LAK predicts that GeSi5 in P-3m1, trigonal has a computed smallest direct gap of 1.602 eV.

SOGGA11-X gives LaHgSbS in R-3m, rhombohedral (biaxially strained by -3.6% in the (0001) plane) a computed VBM–CBM gap of 1.9 eV.

PBE+U gives GdFe6Ge6 in Cmcm, orthorhombic a cell length a of 8.205 Å, a lattice constant b of 17.75 Å and a lattice constant c of 5.124 Å.

PBEsol+SOC predicts that MgLi2SnSe4 in I-4 has an E_form of -0.9 eV atom⁻¹.

DFT-r2SCAN gives Ru9Pt in P-6m2, hexagonal (2.5 GPa) a ΔV/V0 of -0.748 %.

rVV10 gives C48H20Cl4 in P-1, triclinic (2 GPa) a computed VBM–CBM gap of 1.8 eV.

r2SCAN+D3(BJ) predicts that SiBiSe3 in R-3, rhombohedral (remark: doubtful: two programs disagree under rev-vdW-DF2) has a hole effective mass (harmonic mean over directions) of 0.503 m₀.

DFT-HSE06 predicts that FeCoPd4Ni5 in Cm, monoclinic has a net spin moment of 1.0 Bohr magnetons per atom.

DFT-HSE06 predicts that Lu3SbO3 in C2/m, monoclinic (keeping the Gd3SbO3 lattice) has a computed smallest direct gap of 1.007 eV.

DFT-HSE06 predicts that Ag7Pb3 in C2/m, monoclinic (2.5 GPa) has a D(E) averaged from about 0.2 eV below to about 0.2 eV above EF of 0.274 states/eV per atom.

DFT-PBEsol gives HfNi6Sb in P4/mmm, tetragonal a computed VBM–CBM gap of 0.0 eV.

DFT-PBEsol gives Hf2InP in P63/mmc a D(E) averaged from about 0.2 eV below to about 0.2 eV above EF of 0.291 states/eV per atom.